We ran HSE06 hybrid DFT on a near-interface V_Ga for Si3N4 on polar-face Al0.25Ga0.75N (3.9 Å into Al0.25Ga0.75N from interface 2, N-face Al0.25Ga0.75N (000-1) / Si3N4, 4-fold N coordination) (remark: one site in one model; a nearby site is lower; a lower state of another sort isn't counted; this method missed its lab check) and found that its defect level above the Al0.25Ga0.75N VBM for a change of charge from 0 to -1 with atoms frozen in the initial-state geometry is 2.41 eV, its E_relax after vertical transition (0 → -1) is 0.70 eV, its defect level above the Al0.25Ga0.75N VBM for a change of charge from -1 to 0 with atoms frozen in the initial-state geometry is 1.10 eV, its E_relax after vertical transition (-1 → 0) is 0.61 eV and its 1D configuration coordinate offset ΔQ, charge states 0/-1 is 1.6 amu^½ Å.